Simulation summary

Crystal	Space group	System	Theory	Remark	Result
FeSbSe	P21/c	holes	r²SCAN with spin–orbit coupling	The undoped crystal's own electrons and holes change the coefficient by 10 μV/K or more up to 10¹⁹ per cm³ at 600 K and up to 10²⁰ at 900 K, and the second set's often at heavier doping and lower temperature too. Those values, of which some even have their sign reversed, hang on the gap, and on giving electrons and holes the same relaxation time. r2SCAN usually makes a gap too narrow	peak relaxation-time-normalized power factor at 300 K 19 ×10¹⁰ W/(m K² s); peak relaxation-time-normalized power factor at 600 K 24 ×10¹⁰ W/(m K² s); peak relaxation-time-normalized power factor at 900 K 24 ×10¹⁰ W/(m K² s)
RbPrS2	R-3m	holes	HSE06	-	peak relaxation-time-normalized power factor at 300 K 10 ×10¹⁰ W/(m K² s); peak relaxation-time-normalized power factor at 600 K 32 ×10¹⁰ W/(m K² s); peak relaxation-time-normalized power factor at 900 K 55 ×10¹⁰ W/(m K² s)
CdSnSbP	I212121	holes	r²SCAN with spin–orbit coupling	The undoped crystal's own electrons and holes change the coefficient by 10 μV/K or more up to 10¹⁸ per cm³ at 300 K, up to 10¹⁹ at 600 K and up to 10²⁰ at 900 K, and the second set's often at heavier doping and lower temperature too. Those values, of which some even have their sign reversed, hang on the gap, and on giving electrons and holes the same relaxation time. r2SCAN usually makes a gap too narrow. HSE06 gives these bands a gap of 0.28 eV	largest ratio of power factor to scattering time at 300 K with a thermopower of at least 100 μV/K in magnitude 4.5 ×10¹⁰ W/(m K² s); largest ratio of power factor to scattering time at 600 K with a thermopower of at least 100 μV/K in magnitude 19 ×10¹⁰ W/(m K² s)
Ba3CaTa2O9	P-3m1	electrons	HSE06 with spin–orbit coupling	-	peak relaxation-time-normalized power factor at 300 K 15 ×10¹⁰ W/(m K² s); peak relaxation-time-normalized power factor at 600 K 43 ×10¹⁰ W/(m K² s); peak relaxation-time-normalized power factor at 900 K 67 ×10¹⁰ W/(m K² s)
P4Sr3	Fdd2	electrons as charge carriers	r²SCAN with spin–orbit coupling	The undoped crystal's own electrons and holes change the coefficient by 10 μV/K or more up to 10¹⁸ per cm³ at 900 K, and the second set's often at heavier doping and lower temperature too. Those values hang on the gap, and on giving electrons and holes the same relaxation time. r2SCAN usually makes a gap too narrow. HSE06 gives these bands a gap of 1.49 eV	largest ratio of power factor to scattering time at 300 K with a thermopower of at least 100 μV/K in magnitude 11 ×10¹⁰ W/(m K² s)
As2BaGe2	P42mc	electrons as charge carriers	r²SCAN with spin–orbit coupling	The undoped crystal's own electrons and holes change the coefficient by 10 μV/K or more up to 10¹⁸ per cm³ at 600 K and up to 10¹⁹ at 900 K, and the second set's often at heavier doping and lower temperature too. Those values hang on the gap, and on giving electrons and holes the same relaxation time. r2SCAN usually makes a gap too narrow. HSE06 gives these bands a gap of 0.69 eV	largest ratio of power factor to scattering time at 300 K with a thermopower of at least 100 μV/K in magnitude 10 ×10¹⁰ W/(m K² s)
BaBOF3	P21/c	holes	HSE06 with spin–orbit coupling	The holes are so heavy that they may hop rather than move in bands, which the calculation assumes	peak relaxation-time-normalized power factor at 300 K 6.5 ×10¹⁰ W/(m K² s); peak relaxation-time-normalized power factor at 600 K 11 ×10¹⁰ W/(m K² s); peak relaxation-time-normalized power factor at 900 K 12 ×10¹⁰ W/(m K² s)
B2C2Er	P4/mbm	electrons as charge carriers	HSE06	-	peak relaxation-time-normalized power factor at 300 K 1.5 ×10¹⁰ W/(m K² s); peak relaxation-time-normalized power factor at 600 K 5.1 ×10¹⁰ W/(m K² s); peak relaxation-time-normalized power factor at 900 K 8.8 ×10¹⁰ W/(m K² s)
La2Ti2O7	C2/m	electrons	r²SCAN with spin–orbit coupling	-	peak relaxation-time-normalized power factor at 300 K 15 ×10¹⁰ W/(m K² s); peak relaxation-time-normalized power factor at 600 K 17 ×10¹⁰ W/(m K² s); peak relaxation-time-normalized power factor at 900 K 15 ×10¹⁰ W/(m K² s)
AgBSe2	I-42d	electrons	r²SCAN with spin–orbit coupling	-	peak relaxation-time-normalized power factor at 300 K 18 ×10¹⁰ W/(m K² s); peak relaxation-time-normalized power factor at 600 K 48 ×10¹⁰ W/(m K² s); peak relaxation-time-normalized power factor at 900 K 75 ×10¹⁰ W/(m K² s)
Al2GeO6Sr	C2/c	electrons as charge carriers	r²SCAN with spin–orbit coupling	-	peak relaxation-time-normalized power factor at 300 K 2.8 ×10¹⁰ W/(m K² s); peak relaxation-time-normalized power factor at 600 K 7.7 ×10¹⁰ W/(m K² s); peak relaxation-time-normalized power factor at 900 K 14 ×10¹⁰ W/(m K² s)
GeSc2Se4	Fd-3m	holes	HSE06 with spin–orbit coupling	-	peak relaxation-time-normalized power factor at 300 K 31 ×10¹⁰ W/(m K² s); peak relaxation-time-normalized power factor at 600 K 67 ×10¹⁰ W/(m K² s); peak relaxation-time-normalized power factor at 900 K 92 ×10¹⁰ W/(m K² s)